When TaNbN (P3m1, #156) is calculated with DFT-r2SCAN, the (ρλ)_avg over directions is 10.09 10⁻¹⁶ Ω m², the resistivity–mean free path product in the basal plane is 11.50 10⁻¹⁶ Ω m², the product of resistivity and electron mean free path along the c direction is 8.094 10⁻¹⁶ Ω m², the isotropic Poisson ratio (VRH) is 0.311, the longitudinal wave speed c_L in a polycrystal is 5.994 km/s and the transverse wave speed c_T in a polycrystalline solid is 3.136 km/s.